According to DFT-PBEsol, LaCo2Ga (R-3m) (remark: without LO-TO splitting) has an ω_max(Γ) of 275 cm^-1.
According to DFT-PBEsol, cubic MgZrIrTl (F-43m) (remark: without LO-TO splitting) has an ω_max(Γ) of 282 cm^-1.